Simulation summary

Crystal; Case; Functional; Remark; Result
free-standing (111) slab of monoclinic (P21/c) Hf0.5Zr0.5O2 with 3 cation layers; alternating Hf and Zr planes, bare surfaces; r2SCAN+rVV10; this method missed its lab check; interlayer relaxation between cation layers 1 and 2 relative to the bulk (numbered from the surface, averaged over both faces) -0.3 %
free-standing (100) slab of tetragonal (P42/nmc) ZrO2 with 5 cation layers; orientation given in the axes of a 3.6 × 3.6 × 5.2 Å cell, both faces clean; r2SCAN+rVV10; this method missed its lab check; "interlayer relaxation between cation layers 1 and 2 relative to the bulk (numbered from the surface, averaged over both faces) -24.2 %; interlayer relaxation between cation layers 2 and 3 relative to the bulk (numbered from the surface, averaged over both faces) 11.7 %"